Calculations on the reaction CO* → C* + O* on Al-terminated θ-CuAl2(001) precovered with 10.9 O per nm² (A = 1.46 nm²) with rev-vdW-DF2 (remark: this method missed its lab check on clean surfaces' barriers; the layer has a lower arrangement that the search missed; the saddle has no imaginary mode on a rigid slab; the surface itself rearranges; the layer rearranges into a higher form than its reference, and a lower one may exist; may include a further rebuilding of the surface; the saddle is mainly another motion than the bond's breaking) yield an energy of the transition state less that on the clean surface, both relative to the gas of -0.18 eV. Calculations on CH₃OH* → CH₂OH* + H* on EtCp-precovered Ru(0001) (1.9 EtCp/nm²) (A = 1.59 nm²) with RPBE//rev-vdW-DF2 (remark: it binds differently on the clean surface; the clean surface's cell may differ in width) yield an energy of the transition state less that on the clean surface, both relative to the gas of 0.53 eV. With optB88-vdW//rev-vdW-DF2, we obtain for the reaction Ir(acac)3* + O* → Ir(CH3C(O)CC(CH3)O)(acac)2* + OH* on Ir(111) precovered with 5.0 O per nm² (1.61 nm² cell, acac: acetylacetonate) (remark: the same calculation in rev-vdW-DF2 missed its lab check on clean surfaces' barriers; the barrier may be too high, as the path starts above the reactants' lowest state; the clean surface was searched harder than the layer; the clean surface's cell may differ in width) an energy of the transition state less that on the clean surface, both relative to the gas of 0.22 eV. With RPBE//rev-vdW-DF2, we obtain for the bond-breaking step MoCl₅* → MoCl₄* + Cl* on zinc-precovered molybdenum (110), 14.3 Zn nm⁻² (A = 1.12 nm²) (remark: the clean surface's value is doubtful) an energy of the transition state less that on the clean surface, both relative to the gas of 3.11 eV. Calculations on the surface reaction HCOOH_ads → HCOO_ads + H_ads on Rh(111) with 9.9 × 10¹⁴ cm⁻² of preadsorbed CO (A = 1.01 nm²) with optB88-vdW//rev-vdW-DF2 (remark: the same calculation in rev-vdW-DF2 missed its lab check on clean surfaces' barriers; the barrier may be too high, as the path starts above the reactants' lowest state; the clean surface's value is doubtful) yield an energy of the transition state less that on the clean surface, both relative to the gas of 0.36 eV. With r2SCAN+rVV10//rev-vdW-DF2, we obtain for the elementary step MoBr₂* → MoBr* + Br* on the Si termination of tetragonal MoSi₂(112) at 12.1 nm⁻² O precoverage (A = 1.24 nm²) (remark: the same calculation in rev-vdW-DF2 missed its lab check on clean surfaces' barriers; the layer has a lower arrangement that the search missed; the saddle has no imaginary mode on a rigid slab; the surface itself rearranges; may include a further rebuilding of the surface) an energy of the transition state less that on the clean surface, both relative to the gas of 2.13 eV. Calculations on the formation of SiCl₃* and H* from SiHCl₃* on the Co/Si-terminated CoSi(100) slab with O preadsorbed at an areal density of 7.7 nm⁻² (A = 1.17 nm²) with optB88-vdW//rev-vdW-DF2 (remark: the same calculation in rev-vdW-DF2 missed its lab check on clean surfaces' barriers; the layer has a lower arrangement that the search missed; the surface itself rearranges; counts from the reactant's rearranged layer; the barrier may be too low, as DFT didn't follow the whole path; it binds differently on the clean surface; the clean surface's value is doubtful) yield an energy of the transition state less that on the clean surface, both relative to the gas of 0.47 eV. Calculations on the reaction Ni(CH2CHCH2)(Cp)* → Ni(cyclo[CCHCHCHCH])(CH2CHCH2)* + H* on Al/Ni-terminated NiAl(110) precovered with 0.6 Ni(Cp) per nm² (1.64 nm² cell) with RPBE//rev-vdW-DF2 (remark: DFT didn't follow the whole path; the clean surface's cell may differ in width) yield an energy of the transition state less that on the clean surface, both relative to the gas of 0.05 eV.